Formula  Space group  Case  Method  Volume [Å³/atom]
C7Sn  Cm  -  LDA  10.1
Mn3CuF8 (manganese copper fluoride)  P2/m  -  PBEsol  12.3
Li-Mg-In compound LiMgIn2  F-43m  at a pressure of 3 GPa  PBEsol  20.5
InBAsSb  Pmm2  -  r²SCAN+rVV10  22.8